Simulation summary

- orthorhombic Na2ClO4F (Ima2): r2SCAN formation energy from the elements -1.18 eV/atom
- trigonal Mo3SiO8 (P3m1): r2SCAN magnetization M 0.00 μB per atom
- tetragonal Al2AuSrSi (I4mm): PBE formation energy from the elements -0.55 eV/atom
- orthorhombic Mn2Ba2SbAs3 (Imm2): r²SCAN+rVV10 density ρ 5.76 g/cm³, decomposition energy ΔEd (compound minus competing phases) 16 meV/atom, cohesive energy 3.89 eV/atom